Calculated properties

ZnAlSbTe in R3m, Fe on Zn's site, in the growth that favours it most | r2SCAN+rVV10 with HSE06 band edges | defect formation energy at mid-gap: 1.02 eV
C6H5Br3Se(010) surface in #15, terminated by a half-occupied layer of Br over 2 Se, from the bulk band edges | HSE | IP: 6.94 eV